DFT results

gaseous ReBr4⁺, triplet, cation of: rhenium tetrabromide / ωB97X-D3(BJ) / rhenium–bromine distance (centre to ligand): 2.295 Å / smallest Br–Re–Br valence angle: 109 ° / largest angle subtended at Re by two Br atoms: 110 °
amorphous indium-gallium oxide (1:1 In:Ga), In atom (neighbours O at 2.04, 2.16, 2.16 and 2.17 Å; nearest metal Ga at 3.41 Å; 2.03 Å from the defect) at an O vacancy (charge +1; the missing O was bonded to 3 In; nearest metals In at 2.0 Å, In at 2.0 Å, In at 2.4 Å, Ga at 3.2 Å and In at 3.5 Å) / LAK on r²SCAN geometries (remark: not checked against measurements; a learned potential made the glass; the isotropic part lacks core polarization; this form is never the stable one in HSE06) / Fermi contact term for ¹¹⁵In: 1311 MHz / principal hyperfine parameter Aii of ¹¹⁵In (smallest in magnitude): 1273 MHz / ¹¹⁵In HFCC (intermediate-magnitude principal component): 1280 MHz / A_max(¹¹⁵In) (hyperfine principal value of largest magnitude): 1379 MHz
the gas-phase reaction InH2(iBu) → InH3 + Me2C=CH2 / ωB97M(2)//PBE0-D3(BJ) (remark: not checked against measurements) / reaction enthalpy ΔHr at T = 298 K: 86.6 kJ/mol
pristine RuAl (110) facet, C atom (bonded to H, C and 2 Co) of intact adsorbed dicobalt hexacarbonyl tert-butylacetylene, adsorbed at an areal density of 1.00/nm² / r²SCAN ΔSCF on r²SCAN+rVV10 geometries (remark: its lab check passed, but had no case like this; at best metastable, as a reacted form is lower) / BE(C 1s) relative to the Fermi edge with single-line experimental calibration: 283.45 eV
β-Si3N4(0001) with NH2 and NH coverages of 6.0 and 6.0 nm⁻², band of the N-H stretch of hydrogen-bonded NH bonded to Hf and Si (one mode per cell) at the reacting site after the step N-H* + Hf(MeCp)2Me(OMe) → N-Hf(MeCp)2(OMe)* + CH4, cell area 1.5 nm² / r²SCAN+rVV10 (remark: such values missed their lab check in r2SCAN+rVV10; the product may have lower forms) / harm. freq.: 3312 cm^-1 / vibrational wavenumber in the harmonic approximation with hydrogen exchanged for deuterium: 2416 cm^-1
model native oxide of W: a-WO3, 4.1 OH nm⁻², (cyclopentadienyl)tris(dimethylamido)hafnium adsorbed, 1.46 nm² supercell / rev-vdW-DF2//r²SCAN+rVV10 (remark: not checked against measurements; one patch of a glass that a learned potential made) / molecular ΔE_ads (negative for binding): -1.46 eV
Σ67(337)[1-10] symmetric tilt grain boundary of fcc Au / r2SCAN (remark: not checked against measurements; a lower structure may exist; the work of separation may be too high; may not be converged; may depend on the cell's size) / work of separation (W_sep): 1.78 J m⁻²
isolated neutral Sc–Se atom pair, lowest-energy state found, with respect to the isolated atoms / scalar-relativistic MP2 (remark: not checked against measurements; less sure, as one determinant describes the pair poorly) / interaction energy at a separation of 1.2 Å: 49.34 eV
reaction Ru(EtCp)2* + H* → Ru(EtCp)* + EtCpH* on Ru/Si-terminated CsCl-type RuSi(110), EtCpH: 1-ethylcyclopentadiene / rev-vdW-DF2 (remark: this method puts whole depositions too far uphill) / reaction energy with each species adsorbed separately: -1.05 eV
Ir80O20 in amorphous form, structure obtained by quenching the liquid / PBEsol (remark: its elements have begun to separate, so it may depend on the cell's size; a learned potential made the glass) / mass density: 18.5 g cm⁻³
(110) slab in vacuum with 3 cation layers cleaved from bulk rock-salt GaN (space group Fm-3m), uncovered surfaces / r²SCAN+rVV10 (remark: not checked against measurements) / mean QTAIM charge of the cations in cation plane 1 from the surface (top and bottom averaged): 1.37 e / mean QTAIM charge of the cations in cation plane 2 from the surface (top and bottom averaged): 1.69 e
GaN (wurtzite), Sc content 41.7% of cation sites, (0001)-oriented film at +3% epitaxial strain, biaxial, one Ga28Sc20N48 special quasirandom structure, uniform switching through the hexagonal layered (h-BN-type) phase / r2SCAN (remark: the same calculation in r2SCAN+rVV10 missed its lab check; real films switch at far lower fields) / forward-switching intrinsic Ec, from the steepest gradient of the energy–polarization path: 12.9 MV/cm / Ec (intrinsic, max. path slope, backward): 13.0 MV/cm
In-Ga-Zn oxide (amorphous, 4:1:1 metal atomic ratio), O atom (neighbours Ga at 1.97 Å (which has 5 O), Zn at 2.12 Å (5 O), In at 2.19 Å (5 O), In at 2.23 Å (6 O)), defect-free quenched configuration #4, spectral broadening 1 eV, measured ZnO peak used as the energy calibration standard / r²SCAN with a full core hole (remark: such values missed their lab check; a learned potential made the glass) / O K-edge XANES onset energy at σ = 0.25 Mb: 531.61 eV / centre of gravity of the oxygen K-edge X-ray absorption spectrum over 528–548 eV: 538.43 eV / X-ray absorption peak energy Ep (O K edge, 1st of 5 peaks): 532.9 eV / absorption peak position E_peak at the O K edge (peak 2 of 5): 534.5 eV / position of the 3rd of 5 oxygen K-edge X-ray absorption peaks: 536.0 eV / O K-edge XAS peak position (4th of 5 peaks): 538.8 eV
the reaction CHNH2* → NH2* + CH* on Si-terminated C54-TiSi2(111) / optB88-vdW//rev-vdW-DF2 (remark: the same calculation in rev-vdW-DF2 missed its lab check) / reaction barrier measured from the adsorbed reactant: 1.01 eV
the reaction Ru(CH2CHCHCH2)(PhEt)* → Ru(cyclo[C(CH2CH2)CHCHCHCHCH])(CH2CHCHCH2)* + H* on Ru(10-15), PhEt: ethylbenzene / optB88-vdW//rev-vdW-DF2 (remark: the same calculation in rev-vdW-DF2 missed its lab check; DFT didn't follow the whole path; further bonds break past the saddle) / reaction barrier measured from the adsorbed reactant: 0.90 eV / apparent activation energy relative to the gas-phase reactant: -3.55 eV
clean (111) surface of silicon in its 2×2 adatom reconstruction, neutral As atom on Si's site, 1.54 nm² surface cell / r²SCAN+rVV10 (remark: this method missed its lab check) / segregation energy from the sixth atomic layer to an adatom's place (negative if favourable): -0.74 eV / segregation energy from the sixth atomic layer to the top atomic layer (a site that bears an adatom) (negative if favourable): -0.60 eV / segregation energy from the sixth atomic layer to the top atomic layer (a threefold site) (negative if favourable): -1.44 eV / energy change on moving the atom from the sixth layer to the second layer: -0.27 eV / ΔE_seg from layer 6 to layer 3, negative when the atom prefers layer 3: -0.24 eV
amorphous InGaZnO4 with 6.9 OH per nm², HfCl4 adsorbed on a full inhibitor layer of butanethiol (bound by BuSH + OH* → C4H9S* + H2O; 5.2 per nm²), 1.16 nm² cell / rev-vdW-DF2//r²SCAN+rVV10 (remark: not checked against measurements; one patch of a glass that a learned potential made; the slab has a lower form) / molecular ΔE_ads (negative for binding): -0.20 eV
In-Ga-Zn oxide (amorphous, 4:2:3 metal atomic ratio), Zn atom (bonded to 4 O; 3.49 Å from the defect) at an O vacancy holding one H (charge -1; as H on metal; the missing O was bonded to 3 In; nearest metals In at 1.4 Å, In at 2.1 Å, In at 2.3 Å, Zn at 2.9 Å and Zn at 3.3 Å) / r2SCAN (remark: such values missed their lab check; a learned potential made the glass; it may ionize in a larger cell; metals trap two of the electrons, and in HSE06 such forms are almost never as stable as charge +1) / nuclear quadrupole coupling constant C_Q of ⁶⁷Zn: -29.7 MHz / asymmetry parameter of the nuclear quadrupole interaction: 0.27
amorphous HfO2 with 6.7 OH groups/nm², C atom (bonded to H and 2 C; one of 3 alike) of intact adsorbed pyridine, adsorbed at an areal density of 0.84/nm² / HSE06 ΔSCF on r²SCAN+rVV10 geometries (remark: not checked against measurements; one small patch, and a learned potential made the glass) / core-level C 1s binding-energy shift (relative to C bonded to H and 2 C in gaseous pyridine, 1.39 and 1.39 Å from its heavy neighbours): -0.70 eV
a-SiCN:H with 39 at.% H (modeled as Si36N22C28H54), reaction Si-CH3 + NH3 → Si-NH2 + CH4 of one molecule with one Si-CH3 bond, one site picked for a low-lying product, d(Si–C) = 1.85 Å, attacked Si bound to 2 N + 2 C, leaving C to 3 H + 1 Si, ∠Si–C–X = 108°, 110°, 114° / r²SCAN+rVV10 (remark: this method missed its lab check on reaction energies; the glass is a bond-switching model) / ΔG_rxn (25 °C, gas-phase byproduct, each gas at 1 bar): -1.03 eV / ΔG_rxn (400 °C, gas-phase byproduct, each gas at 1 bar): -1.02 eV / ΔG_rxn (900 °C, gas-phase byproduct, each gas at 1 bar): -1.02 eV
amorphous SiO2 with 4.1 OH/nm², Mo(CO)6 adsorbed on a full inhibitor layer of butyltrihydroxysilane (bound by Si(nBu)(OH)3 + H* → SiC4H11O2* + H2O; 2.8 per nm²), 1.45 nm² supercell / transition-state theory on ωB97M-V//r²SCAN+rVV10 (remark: not checked against measurements; one patch of a glass that a learned potential made; the slab has a lower form; with estimated vibrations) / Arrhenius activation energy of molecular desorption at 250 °C: 0.61 eV / log10 of the rate constant for non-dissociative desorption in s⁻¹ at 150 °C: 9.1 / log10 of the rate constant for non-dissociative desorption in s⁻¹ at 250 °C: 10.5 / log10 of the rate constant for non-dissociative desorption in s⁻¹ at 350 °C: 11.5
free-standing Hf0.5Zr0.5O2 slab (parent phase: polar orthorhombic Pca21, orientation: (111), cation layers: 5), polar axis c, Hf and Zr in alternate planes, at +1.5% biaxial strain, with 1 × (OH⁻ added on the positive face and H⁺ added on the negative face) per 47 Å² cell / PBEsol on r²SCAN+rVV10 geometries (remark: not checked against measurements; sensitive to the arrangement of H) / vacuum level offset ΔE_vac (positive polar face minus negative polar face): 0.63 eV
*SiH(CH3)3 → *Si(CH3)3 + *H over Co(0001) / r²SCAN+rVV10//rev-vdW-DF2 (remark: the same calculation in rev-vdW-DF2 missed its lab check; the path may rise further; it probably has a faster way to split; only an estimate, as no saddle converged) / reaction barrier measured from the adsorbed reactant: 0.33 eV / apparent activation energy relative to the gas-phase reactant: -0.12 eV
interstitial H near the interface of Al2O3 on Al0.25Ga0.75N(0001), 3.8 Å into the amorphous Al2O3 from interface 1, the Ga face, (0001), of Al0.25Ga0.75N against Al2O3, bonded to 1 O at charge +1, bonded to 2 Al at charge -1 / HSE06 (remark: one site in one model; a metastable level; this method missed its lab check) / (0/-1) charge transition level above the VBM of Al0.25Ga0.75N: 1.43 eV / (0/-1) charge transition level below the CBM of Al0.25Ga0.75N: 2.29 eV / Et − Ev (0/-1), a-Al2O3: 1.95 eV / trap depth below the conduction band of amorphous Al2O3, 0/-1 transition: 3.48 eV